Calculated properties

We ran HSE06 hybrid DFT on monoclinic NbNiO$_4$ [No. 12] and found that its density of states within about 0.4 eV of the Fermi level is 0.094 states/eV per atom.
When platinum at the aluminum position in Heusler AlFe$_2$Mn (12.5% Pt-doped) is calculated with r2SCAN meta-GGA (remark: not the ground state), the density of states within about 0.4 eV of the Fermi level is 0.799 states/eV per atom, the spin polarisation near the Fermi level is -42.41 %, the net spin moment of the cell is 61.18 μB and the largest spin moment on one atom is 2.779 μB.
We ran MS2 on neutral interstitial carbon in trigonal Al$_2$NbHf$_3$C$_2$ [No. 156] (32-atom supercell) and found that its density of states within about 0.4 eV of the Fermi level is 0.356 states/eV per atom.
We ran r2SCAN meta-GGA on a neutral Mn-on-Pd antisite (4-fold site) in Ca2MnPd3As4 [P-4m2] (30-atom cell) and found that its density of states within about 0.4 eV of the Fermi level is 0.311 states/eV per atom, its spin polarisation near the Fermi level is 6.11 %, its net spin moment of the cell is 16.81 μB and its largest spin moment on one atom is 4.183 μB.